interstitial H in amorphous In-Si oxide (In:Si = 14:1), mean over samples by HSE06 + transition-state theory with r²SCAN prefactors (remark: a learned potential made the glass; the activation energy is too high, to judge by measurements on In-Ga-Zn oxides) => common logarithm of the defect's effective diffusion coefficient in cm² s⁻¹, 100 °C, E_F = E_C, trapping at charge -1 included -17.8, common logarithm of the defect's effective diffusion coefficient in cm² s⁻¹, 200 °C, E_F = E_C, trapping at charge -1 included -14.4, common logarithm of the defect's effective diffusion coefficient in cm² s⁻¹, 300 °C, E_F = E_C, trapping at charge -1 included -12.1, common logarithm of the defect's effective diffusion coefficient in cm² s⁻¹, 400 °C, E_F = E_C, trapping at charge -1 included -10.6
H at an interstitial site in amorphous In-Ga-Zn oxide (In:Ga:Zn = 2:1:3 at. ratio), S7 (162-atom structural model) by HSE06 (relaxed in HSE06) + transition-state theory with r²SCAN prefactors (remark: a learned potential made the glass; the activation energy is too high, to judge by measurements) => common logarithm of the defect's effective diffusion coefficient in cm² s⁻¹, 100 °C, E_F = E_C, trapping at charge -1 included -17.1, common logarithm of the defect's effective diffusion coefficient in cm² s⁻¹, 200 °C, E_F = E_C, trapping at charge -1 included -13.9, common logarithm of the defect's effective diffusion coefficient in cm² s⁻¹, 300 °C, E_F = E_C, trapping at charge -1 included -11.8, common logarithm of the defect's effective diffusion coefficient in cm² s⁻¹, 400 °C, E_F = E_C, trapping at charge -1 included -10.3
H at an interstitial site in amorphous In-Ga-Sn oxide (In:Ga:Sn = 4:1:1 at. ratio), S5 (155-atom structural model) by DD-PBE0 + transition-state theory with r²SCAN prefactors (remark: a learned potential made the glass; the activation energy is too high, to judge by measurements on In-Ga-Zn oxides) => defect diffusivity at 100 °C in charge state +1, as log10(D in cm²/s) -20.4, defect diffusivity at 200 °C in charge state +1, as log10(D in cm²/s) -16.3, defect diffusivity at 300 °C in charge state +1, as log10(D in cm²/s) -13.6, defect diffusivity at 400 °C in charge state +1, as log10(D in cm²/s) -11.7
an O vacancy in amorphous In-Ga-Zn oxide (In:Ga:Zn = 1:2:1), 171-atom sample no. 8 by HSE06 + transition-state theory with r²SCAN prefactors (remark: a learned potential made the glass; not checked against measurements; corrected for the glass's own relaxation) => defect diffusivity at 100 °C in charge state +2, as log10(D in cm²/s) -20.1, defect diffusivity at 200 °C in charge state +2, as log10(D in cm²/s) -16.2, defect diffusivity at 300 °C in charge state +2, as log10(D in cm²/s) -13.6, defect diffusivity at 400 °C in charge state +2, as log10(D in cm²/s) -11.8